| compound | space group | case | theory | result |
|---|---|---|---|---|
| orthorhombic Pd₃Ti | Pmmn | (001)-plane biaxial strain: +3% | SOGGA | calculated bandgap energy 0.00 eV |
| cubic PtSbS | P2₁3 | under 4 GPa pressure | LDA | electronic density of states near the Fermi level (within about 0.4 eV) 0.414 states/eV per atom |